Compound; Space group; Case; Functional; Remark; Isotropic hyperfine parameter A_iso of ¹⁴N [MHz]; Axial part b of the ¹⁴N hyperfine interaction (A∥ = a_iso + 2b) [MHz]; ¹⁴N quadrupole coupling constant e²qQ/h [MHz]; Electric field gradient asymmetry parameter; Voronoi atomic spin population ρ [electrons]; Integrated s spin density inside the atomic PAW sphere [electrons]
wurtzite AlN; P63mc; Ga on Al's site next to O on N's site, charge 0, spin 1/2, about Cs symmetry, nucleus: N with 3 Al at 1.87 to 1.89 Å and 1 Ga at 1.96 Å, 1.96 Å from the atom with the most spin, mean of 2 alike; HSE; this charge is never the stable one; 24.0; 2.43; 1.08; 0.14; 0.054; 0.007